Computed values

According to r2SCAN meta-GGA, antimony in place of an tungsten atom in amorphous W4N (sample mean, one value per site) (remark: a learned potential made the glass) has a QB(Sb) of -0.37 e, a Bader atomic volume of Sb of 19.6 Å^3, a magnetic moment of the antimony atom, m(Sb) of 0 μ_B and a nearest-neighbour distance from Sb of 2.64 angstrom.
According to r2SCAN meta-GGA, interstitial Sb diffusion in NbSi2 in No. 180 has a q_Bader(Sb) at the transition state of -0.42 e, a m_Sb at the TS of 0 μ_B, a V_rel (saddle point) of 29.2 Å^3, a minimum Sb-Si distance at the transition state of 2.51 angstrom and a minimum Sb-Nb distance at the transition state of 2.60 angstrom.
According to r2SCAN meta-GGA, vacancy-mediated Sb diffusion in RuTi in No. 221 (substituting for Ti, as a complex with a vacant Ti site) has a Bader charge of Sb in the lowest-energy configuration of 0.15 e, a magnetic moment of Sb in the lowest-energy state of 0 μ_B, a ΔV_rel (ground state) of -2.2 Å^3, a shortest Sb–Ru interatomic distance in the most stable configuration of 2.66 angstrom and a shortest Sb–Ti interatomic distance in the most stable configuration of 3.06 angstrom.
At the r2SCAN meta-GGA level, interstitial Sb diffusion in NbN in No. 187 shows a q_Bader(Sb) at the transition state of 0.24 e, a m_Sb at the TS of 0 μ_B, a V_rel (saddle point) of 32.4 Å^3, a minimum Sb-N distance at the transition state of 2.05 angstrom and a minimum Sb-Nb distance at the transition state of 2.38 angstrom.
According to r2SCAN meta-GGA, a single additional Sb atom in Ta5N6 in No. 193 (Ta-site kick-out, with the displaced Ta kept in the cell) has a net Bader charge of antimony of 1.94 e, a Sb site moment, m(Sb) of 0 μ_B, a relaxation volume ΔV_rel of 15.8 Å^3 and a nearest Sb–N separation of 2.08 angstrom.
According to r2SCAN on r2SCAN+rVV10 geometries, a Sb atom (in ClHSSb; bonded to Cl and S, and to O of the surface) of the adsorbed product of the step O-SbCl2* + H2S → O-SbCl(SH)* + HCl (earlier: SbCl3 binds at O-H and loses Cl as HCl) on α-cristobalite SiO2(101) surface with 4.9 single silanol groups per nm² (adsorbed at a surface density of 0.61 × 10¹⁴ per cm²) (remark: the product may have lower forms; less sure, as electrons probably drifted into a level that the hole pulls down) has a QTAIM charge of Sb in the presence of the core hole, including the hole's charge of 1.86 e and a change in adsorbate Bader electron population from the ground state to the core-hole state (overestimates electron transfer) of 0.23.
At the r2SCAN meta-GGA level, vacancy-mediated Sb diffusion in TiSi2 in No. 63 (replacing silicon, paired with a silicon vacancy, with a < c < b) shows a q_Bader(Sb) at the transition state of -0.46 e, a m_Sb at the TS of 0 μ_B, a V_rel (saddle point) of 6.3 Å^3, a minimum Sb-Si distance at the transition state of 2.64 angstrom and a minimum Sb-Ti distance at the transition state of 2.69 angstrom.
At the r2SCAN meta-GGA level, In on Ge's site next to Sb on Ge's site in diamond-cubic Ge in Fd-3m (at the measured lattice, charge 0, atom: Sb with 3 Ge at 2.60 Å and 1 In at 2.74 Å, part of the defect) shows a QTAIM atomic charge of Sb in the ground state of -0.12 e.